Computed values

WMoSe2Te2 in P-6m2, no. 187, -1.5% isotropic strain within the (0001) plane by SevenNet-0+D3(BJ) (machine-learned potential) => energy relative to the unstrained cell 5.768 meV/atom, mean in-plane stress, positive in tension -2.819 GPa
chalcopyrite-type zinc tin antimonide, -0.8% strain applied along the [001] axis by BLYP+D3 => energy relative to the unstrained cell 0.268 meV/atom, uniaxial stress, positive in tension -0.306 GPa
ScTaFe3Pt3 in P-4m2, no. 115, +1% isotropic strain within the (001) plane by PET-OMat-S (machine-learned potential) => energy relative to the unstrained cell 1.870 meV/atom, mean in-plane stress, positive in tension 1.922 GPa
Ti6Co3Al7 in Pmm2, no. 25, shear strain of +2.4% between the [100] and [010] directions by PET-OMat-S (machine-learned potential) => energy relative to the unstrained cell 2.687 meV/atom, shear stress 2.442 GPa
TeSe in P3221, no. 154, +0.8% isotropic strain within the (0001) plane by PBE+D3(BJ) => energy relative to the unstrained cell 0.371 meV/atom, mean in-plane stress, positive in tension 0.304 GPa
NaLaTi2O6 in I-42m, +2.4% biaxial strain in the (100) plane by DFT-PBEsol => energy relative to the unstrained cell 13.87 meV/atom, mean in-plane stress, positive in tension 7.845 GPa
InGaN2 in P3m1, +2% biaxial strain in the (10-10) plane by GFN1-xTB (tight binding) => energy relative to the unstrained cell 5.698 meV/atom, mean in-plane stress, positive in tension 3.047 GPa
ReO3-type tungstic oxide, +0.5% isotropic strain within the (001) plane by DFT-PBEsol => energy relative to the unstrained cell 1.314 meV/atom, mean in-plane stress, positive in tension 3.313 GPa
wurtzite aluminium antimonide, -1.2% isotropic strain within the (0001) plane by PBE+D4 => energy relative to the unstrained cell 3.195 meV/atom, mean in-plane stress, positive in tension -1.505 GPa
FeMn2CSn in P4/mmm, -1.5% uniaxial strain along [100] by CHGNet 0.3.0 (machine-learned potential) => energy relative to the unstrained cell 1.273 meV/atom, uniaxial stress, positive in tension -2.268 GPa
AlB3Sb4 in P-43m, no. 215, shear strain of +4.5% between the [001] and [110] directions by RPBE+D3(BJ) (remark: doubtful: it includes the strain energy of another functional's geometry) => energy relative to the unstrained cell 7.175 meV/atom
B2 PtAl, -1.5% isotropic strain within the (001) plane by PET-OMAD-S (machine-learned potential) => energy relative to the unstrained cell -0.810 meV/atom, mean in-plane stress, positive in tension 0.406 GPa
Sb2GeO5 in Cmc21, no. 36, shear strain of +1.5% between the [100] and [001] directions by MACE-MPA-0+D3(BJ) (machine-learned potential) => energy relative to the unstrained cell 0.143 meV/atom, shear stress 0.211 GPa
WMoS4 in P-6m2, +1% biaxial strain in the (0001) plane by DFT-PBE (remark: doubtful: it includes the strain energy of another functional's geometry) => energy relative to the unstrained cell -4.353 meV/atom
strontium titanium oxide in R3m, no. 160, +0.75% isotropic strain within the (11-20) plane by rigid-ion Morse (force field) (remark: doubtful) => energy relative to the unstrained cell 1.475 meV/atom, mean in-plane stress, positive in tension 2.587 GPa
PdPt3SiGe3 in Pm, no. 6, +0.8% isotropic strain within the (010) plane by SevenNet-l3i5 (machine-learned potential) => energy relative to the unstrained cell 0.656 meV/atom, mean in-plane stress, positive in tension 0.815 GPa
W2MoS6, isolated sheet, uniaxially strained in-plane by +2.4%, normal to a shortest lattice vector by GFN1-xTB (tight binding) => energy relative to the unstrained cell 5.107 meV/atom, uniaxial stress, positive in tension 2.208 N/m
Mg3S2Se in P-3m1, no. 164, -1% isotropic strain within the (11-20) plane by DFT (LDA) => energy relative to the unstrained cell 1.963 meV/atom, mean in-plane stress, positive in tension -1.742 GPa
In2Al5PAs6 in Cm, no. 8, shear strain of +1.8% between the [100] and [010] directions by PET-OMAD-S+D3(BJ) (machine-learned potential) => energy relative to the unstrained cell 0.582 meV/atom, shear stress 0.449 GPa
MnCoPtNi in Pmm2, +0.5% biaxial strain in the (100) plane by SevenNet-0 (machine-learned potential) => energy relative to the unstrained cell 0.651 meV/atom, mean in-plane stress, positive in tension 1.679 GPa
SrAl2Si2 in P-3m1, no. 164, +3% isotropic strain within the (0001) plane by PET-MAD-S 1.6 (machine-learned potential) => energy relative to the unstrained cell 15.72 meV/atom, mean in-plane stress, positive in tension 3.479 GPa
Sc2In2GaN5 in R3m, no. 160, +3% strain applied along the [0001] axis by PET-OMat-S (machine-learned potential) => energy relative to the unstrained cell 10.74 meV/atom, uniaxial stress, positive in tension 9.881 GPa
Cu3Zn2 in R-3m, +4.5% biaxial strain in the (0001) plane by DFT-PBE => energy relative to the unstrained cell 23.54 meV/atom, mean in-plane stress, positive in tension 6.071 GPa
Pt3PdGeSi3 in Pm, no. 6, +4.5% equibiaxial strain in (100), other strain components zero by PET-OMat-S (machine-learned potential) => energy relative to the unstrained cell 55.69 meV/atom, mean in-plane stress, positive in tension 11.04 GPa